First-principles data

| Compound | System | Theory | Remark | Reacting H-I distance at the transition state [Å] | Reacting Hf-O distance at the transition state [Å] | Reacting O-H distance at the transition state [Å] | Reacting Hf-I distance at the transition state [Å] |
|---|---|---|---|---|---|---|---|
| amorphous SiO2 surface bearing 4.1 OH groups per nm² | reaction O-H* + HfI4 → O-HfI3* + HI at a full inhibitor layer of butylphosphonic acid (bound by BuPO3H2 + OH* → PC4H10O3* + H2O; 3.4 per nm²), less one molecule per cell,, surface cell area 1.45 nm² | r2SCAN+rVV10 | an unconfirmed saddle; one patch of a glass that a learned potential made; the slab has a lower form | 1.68 | 2.12 | 1.67 | 3.09 |